Computed values

Crystal & Symmetry & Theory & Onset of strong absorption (10 per μm) [eV] & Reflectance at 589 nm [%] & Refractive index at 589 nm & Extinction coefficient at 589 nm & Refractive index at 193 nm & Extinction coefficient at 193 nm \\
\hline
In$_{2}$Te$_{3}$ & I4$_{1}$md, #109 & HSE06 & 2.705 & 26.66 & 3.132 & 0.096 & 1.637 & 2.121 \\